Calculated properties

Formula; Symmetry; Theory; Remark; Result
HoCuSb2; P4/nmm; r²SCAN; -; average energy of the filled Cu d states -3.30 eV
tetragonal LiMnSb; P4/nmm, No. 129; r²SCAN+rVV10; -; mean atomic volume 19.4 A^3/atom
hexagonal Mn6Co6BP5; P-62m, No. 189; r²SCAN; the magnetic order is undecided; "highest magnetic moment on any atom 3.14 μ_B; magnetization 1.28 T; absolute value of the spin polarization at E_F 54 %; magnetic energy difference ΔE = E_other − E_FM (lowest-energy other order) 1 meV per magnetic atom"
trigonal CsVMo2O8; P-3m1, No. 164; r²SCAN+U; -; "highest magnetic moment on any atom 1.47 μ_B; magnetization 0.00 T; magnetic energy difference ΔE = E_other − E_FM (lowest-energy other order) -2 meV per magnetic atom"